DFT results

tetragonal SrFeCoP₂ in No. 119 was studied in HSE12s, where its theoretical E_g equals 0.00 eV.